Simulation summary

A (110) slab of ZrTi$_4$Mn (C2/m) (7.8 Å thick) was studied in r2SCAN (remark: doubtful: the cells may differ in a second way, such as a distortion that only some of them made, so their differences needn't come from the stated change), where its surface energy γ equals 1.79 J m-2.
Pt at the Pd position (13-fold site) in ordered Ba$_{0.2}$Ca$_{0.8}$Pd (P4/mmm) (1/20 substitution) was studied in PBEsol, where its substitution energy equals -0.41 eV.